Calculated properties

## silicon vacancy close to the interface between an Al₂O₃ overlayer and 4H-SiC(0001), within the 4H-SiC layer, 4.0 Å from its C-polar (0001̄) face adjoining Al₂O₃ at interface 2, site bonded to 4 C
DFT-HSE06 results
remark: one site in one model; the defect moves or rebonds away from this site; includes a wider rearrangement of the stack; involves a charge that breaks a bond of the interface's own; not converged with the cell's size; this method missed its lab check
(-2/-3) charge transition level above the VBM of amorphous Al₂O₃: 4.94 eV
(-2/-3) charge transition level below the CBM of amorphous Al₂O₃: 0.50 eV

## defect complex of an oxygen vacancy and an added hydrogen atom near the a-Al₂O₃/a-SiO₂ heterointerface, distance from interface 1 into the amorphous SiO₂: 1.7 Å
HISS results
remark: one site in one model; one charge is only metastable; the same calculation in HSE06 missed its lab check
(+1/0) charge transition level above the VBM of amorphous Al₂O₃: 6.88 eV

## oxygen vacancy (V_O) close to the interface of indium-terminated InAs(001) with Al₂O₃, 3.2 Å into the amorphous Al2O3 from interface 2, the lower cation-terminated (001) face of InAs against Al2O3, at a site bonded to 3 Al
DFT-HSE06 results
remark: one site in one model; one charge is only metastable; includes a wider rearrangement of the stack; a nearby site is lower; a lower state of another sort isn't counted; a lower structure may be missing; this method missed its lab check
(+2/0) charge transition level above the VBM of amorphous Al₂O₃: 4.02 eV
(+2/0) charge transition level below the CBM of amorphous Al₂O₃: 1.41 eV